Computed values

* NaMoO2 in R-3m: r2SCAN largest atomic moment 0.75 μB, magnetisation 0.00 T, size of the spin polarisation at Fermi level 0.0 %, lead of parallel spins over the best other order -30 meV per magnetic atom
* W6Fe7 in R-3m: PBE largest atomic moment 1.64 μB, magnetisation 0.15 T, size of the spin polarisation at Fermi level 4 %
* Li6PdI8 in Fm-3m, #225: r²SCAN+rVV10 largest atomic moment 0.96 μB, magnetisation 0.00 T, lead of parallel spins over the best other order -48 meV per magnetic atom
* CaFeN$_2$ in P$\bar{1}$: r2SCAN largest atomic moment 2.81 μB, magnetisation 0.00 T, lead of parallel spins over the best other order -312 meV per magnetic atom
* elpasolite K$_2$NaCrF$_6$: r2SCAN largest atomic moment 2.39 μB, magnetisation 0.00 T, lead of parallel spins over the best other order 0.0 meV per magnetic atom
* ReCo2Pd2 in P63/mmc: r2SCAN largest atomic moment 1.92 μB, magnetisation 0.00 T, size of the spin polarisation at Fermi level 0.0 %, lead of parallel spins over the best other order -60 meV per magnetic atom
* Eu$_2$OI$_2$ in Ibam: r2SCAN (remark: the magnetic order is undecided) largest atomic moment 6.68 μB, magnetisation 1.06 T, size of the spin polarisation at Fermi level 100 %, lead of parallel spins over the best other order 2 meV per magnetic atom
* ArNi$_2$F$_6$ in Fd$\bar{3}$m: r²SCAN+rVV10 largest atomic moment 0.95 μB, magnetisation 0.20 T, size of the spin polarisation at Fermi level 100 %, lead of parallel spins over the best other order 56 meV per magnetic atom